Simulation summary

At the LDA level, Ta5Nb (Cmmm) shows a DOS within ~0.2 eV of E_F of 1.384 states/eV per atom. According to r2SCAN, Nb3Ag2 (I4/mmm) has a DOS within ~0.2 eV of E_F of 0.642 states/eV per atom, a direction-averaged Drude plasma frequency of 4.643 eV, a free-carrier plasma energy in the ab plane of 4.800 eV, a c-axis Drude plasma frequency of 4.313 eV, a direction-averaged ρλ of 11.21 10⁻¹⁶ Ω m² and an in-plane ρ_0 × λ (⊥ c) of 10.34 10⁻¹⁶ Ω m². According to r2SCAN, AgBi3S6 (P-1) (-0.8% uniaxial strain along [010]) has a distance from S to its farthest first-shell neighbor of 3.044 Å and a mean transverse strain ε_trans of 0.403 %. At the MACE-MPA-0+D3(BJ) (machine-learned potential) level, Al2Cl2IBr3 (P1) shows an E_f of -1.43 eV per atom. At the r2SCAN level, Nb2Pt (I4/mcm) (at 3 GPa) (remark: without LO-TO splitting) shows a highest-frequency Γ mode without LO–TO splitting of 271 cm^-1. At the HSE06 level, Cs2TlVSe4 (I-42m) (at 1 GPa) shows a computed band-gap energy of 2.40 eV. At the WC level, TiSi3C4 (P-4m2) (at 16 GPa) shows a computed lowest direct bandgap of 1.209 eV. According to PBEsol, Fr3HCl2 (P-3m1) has an average high-frequency dielectric constant of 2.863, a polarization-averaged long-wavelength refractive index of 1.692 and a birefringence (n_e − n_o) of 0.000. At the PBEsol level, GaAl3P3Sb (Cm) shows a bulk modulus B_0 of 74 GPa. At the optPBE-vdW level, MoCo2NiAl2 (I4mm) shows a DOS within ~0.4 eV of E_F of 0.713 states/eV per atom, a spin polarization around the Fermi energy of 3.96 %, a largest on-site spin moment of 0.553 μ_B and an E_mix (ref. MoNi3Al2 and MoCo3Al2, both P4/mmm) of 12.38 meV per atom. According to PBEsol, InAl2P2N (Imm2) (remark: doubtful) has a directional harmonic mean hole mass ⟨1/m_h*⟩⁻¹ of 0.501 m0. According to PET-OMAD-S (machine-learned potential), Zr2MgIn (Pmmm) has a Hill shear modulus of 35.03 GPa, an aggregate Young's modulus Y (VRH) of 92.22 GPa, a ν_H of 0.316, a polycrystalline longitudinal elastic wave velocity v_l of 4.540 km/s, an aggregate shear-wave velocity V_S of 2.354 km/s and a Debye temperature (elastic) of 283.8 K.